monoclinic Sc2InN3 (space group No. 12), Vac(In)×, 36-atom simulation cell by DFT (PBEsol) -> avg. 1NN radial relaxation around the defect (+ outward, − inward) 0.099 angstrom, largest atomic shift in the host crystal 0.126 angstrom
trigonal ordered In0.75Ga0.125Al0.125N (space group No. 156), Vac(In)× (site 2 of 2), 32-atom simulation cell by DFT (PBEsol) -> avg. 1NN radial relaxation around the defect (+ outward, − inward) 0.200 angstrom, largest atomic shift in the host crystal 0.275 angstrom
orthorhombic MnCoF4 (space group No. 35), Mn(Co)×, 24-atom simulation cell by DFT (PBE) -> avg. 1NN radial relaxation around the defect (+ outward, − inward) 0.048 angstrom, largest atomic shift in the host crystal 0.051 angstrom
trigonal ordered Si0.5Ge0.375Sn0.125 (space group No. 156), Vac(Si)× (next to 1 Ge and 3 Si), 32-atom simulation cell by DFT (r2SCAN) -> avg. 1NN radial relaxation around the defect (+ outward, − inward) -0.567 angstrom, largest atomic shift in the host crystal 2.233 angstrom
tetragonal Zr2CN (space group No. 129), Vac(N)×, 32-atom simulation cell by DFT (PBEsol) -> avg. 1NN radial relaxation around the defect (+ outward, − inward) 0.076 angstrom, largest atomic shift in the host crystal 0.086 angstrom
tetragonal TiNbCuAl5 (space group No. 123), Al(Ti)×, 32-atom simulation cell by DFT (r2SCAN) -> avg. 1NN radial relaxation around the defect (+ outward, − inward) 0.019 angstrom, largest atomic shift in the host crystal 0.062 angstrom
WMo3N4 (space group P-6m2), neutral Mo vacancy (site 1 of 2), 32-atom cell by DFT (PBE) -> avg. 1NN radial relaxation around the defect (+ outward, − inward) 0.028 angstrom, largest atomic shift in the host crystal 0.182 angstrom
tetragonal ordered Sc0.5Ga0.25Al0.25N (space group No. 82), Ga(Al)×, 32-atom simulation cell by DFT (PBEsol) -> avg. 1NN radial relaxation around the defect (+ outward, − inward) 0.051 angstrom, largest atomic shift in the host crystal 0.052 angstrom
rutile-type OsO2, Vac(Os)×, 24-atom simulation cell by DFT (r2SCAN) -> avg. 1NN radial relaxation around the defect (+ outward, − inward) 0.233 angstrom, largest atomic shift in the host crystal 0.297 angstrom
trigonal La3YO6 (space group No. 156), Vac(O)× (site 4 of 6), 30-atom simulation cell by DFT (PBEsol) -> avg. 1NN radial relaxation around the defect (+ outward, − inward) 0.092 angstrom, largest atomic shift in the host crystal 0.098 angstrom
Ga4TeSe2S (space group P3m1), neutral Te vacancy, 32-atom cell by r2SCAN+D3(BJ) -> avg. 1NN radial relaxation around the defect (+ outward, − inward) -0.303 angstrom, largest atomic shift in the host crystal 0.323 angstrom
hexagonal WSTe (space group No. 187), Te(W)× (next to 6 S), 24-atom simulation cell by PBE+D3(BJ) -> avg. 1NN radial relaxation around the defect (+ outward, − inward) 0.138 angstrom, largest atomic shift in the host crystal 0.144 angstrom
RuNbO4 (space group Cmmm), neutral Ru vacancy, 24-atom cell by DFT (r2SCAN) -> avg. 1NN radial relaxation around the defect (+ outward, − inward) 0.196 angstrom, largest atomic shift in the host crystal 0.297 angstrom
rhombohedral ScAl2InO6 (space group No. 146), Vac(Al)× (site 1 of 2), 40-atom simulation cell by DFT (r2SCAN) -> avg. 1NN radial relaxation around the defect (+ outward, − inward) 0.181 angstrom, largest atomic shift in the host crystal 0.359 angstrom
rhombohedral ordered Hf0.6Zr0.4N (space group No. 166), Vac(Hf)× (site 1 of 2), 40-atom simulation cell by DFT (r2SCAN) -> avg. 1NN radial relaxation around the defect (+ outward, − inward) 0.120 angstrom, largest atomic shift in the host crystal 0.121 angstrom
trigonal ordered CuAl0.5Ga0.5O2 (space group No. 164), Vac(Al)×, 32-atom simulation cell by DFT (PBE) -> avg. 1NN radial relaxation around the defect (+ outward, − inward) 0.167 angstrom, largest atomic shift in the host crystal 0.171 angstrom
B20 NiSi (space group No. 198), Vac(Si)×, 32-atom simulation cell by DFT (PBE) -> avg. 1NN radial relaxation around the defect (+ outward, − inward) 0.072 angstrom, largest atomic shift in the host crystal 0.112 angstrom
tetragonal ThCr4Al8 (space group No. 139), Vac(Al)× (12-fold site), 26-atom simulation cell by DFT (PBEsol) -> avg. 1NN radial relaxation around the defect (+ outward, − inward) -0.025 angstrom, largest atomic shift in the host crystal 0.112 angstrom
Sc2GaAlO6 (space group Cm), neutral Sc vacancy (6-fold site), 30-atom cell by DFT (r2SCAN) -> avg. 1NN radial relaxation around the defect (+ outward, − inward) 0.193 angstrom, largest atomic shift in the host crystal 0.412 angstrom
Ga3PAsSb (space group Imm2), neutral Sb vacancy, 30-atom cell by DFT (PBEsol) -> avg. 1NN radial relaxation around the defect (+ outward, − inward) -0.522 angstrom, largest atomic shift in the host crystal 0.652 angstrom
trigonal SrGa2H2 (space group No. 164), Vac(Sr)×, 40-atom simulation cell by DFT (r2SCAN) -> avg. 1NN radial relaxation around the defect (+ outward, − inward) 0.066 angstrom, largest atomic shift in the host crystal 0.072 angstrom
trigonal TaNbN (space group No. 157), Vac(Ta)×, 27-atom simulation cell by DFT (r2SCAN) -> avg. 1NN radial relaxation around the defect (+ outward, − inward) 0.053 angstrom, largest atomic shift in the host crystal 0.156 angstrom
Y3Si2F (space group P-4m2), neutral Si vacancy, 24-atom cell by DFT (PBEsol) -> avg. 1NN radial relaxation around the defect (+ outward, − inward) -0.117 angstrom, largest atomic shift in the host crystal 0.838 angstrom
cubic Si4Ge3C (space group No. 215), Ge(C)×, 32-atom simulation cell by DFT (LDA) -> avg. 1NN radial relaxation around the defect (+ outward, − inward) 0.396 angstrom, largest atomic shift in the host crystal 0.396 angstrom